{"compound": "Nb1 O8 Ti2 Zr1", "space_group": "#21", "system": "biaxially strained by +2.4% in the (010) plane", "method": "HSE06 hybrid DFT", "remark": "doubtful", "largest local magnetic moment (spin contribution) [Bohr magnetons]": 0.451}
{"compound": "Bi1 O6 Sc2 Ti1", "space_group": "#146", "method": "DFT (PBE)", "largest local magnetic moment (spin contribution) [Bohr magnetons]": 0.189}
{"compound": "Co1 O6 Pt1 Sr3", "space_group": "#9", "method": "r2SCAN meta-GGA", "largest local magnetic moment (spin contribution) [Bohr magnetons]": 2.650}
{"compound": "F4 Hg2 Ni1", "space_group": "#74", "method": "PBE+U", "largest local magnetic moment (spin contribution) [Bohr magnetons]": 1.830}
{"compound": "Mg1 Mn1 Se2", "space_group": "#115", "method": "r2SCAN meta-GGA", "largest local magnetic moment (spin contribution) [Bohr magnetons]": 4.277}
{"compound": "cubic Co3O4", "expt.": "ordered moment 3.26 μB (spinel, for Co, 4.2 K, Co2+ on tetrahedral A sites)", "method": "DFT-LDA", "remark": "not the ground state", "largest local magnetic moment (spin contribution) [Bohr magnetons]": 2.136}
{"compound": "As1 Cr1 Ti4", "space_group": "#124", "method": "DFT (PBE)", "largest local magnetic moment (spin contribution) [Bohr magnetons]": 0.000}
{"compound": "Ga2 Mn1 O5", "space_group": "#63", "method": "PBE+U", "largest local magnetic moment (spin contribution) [Bohr magnetons]": 3.130}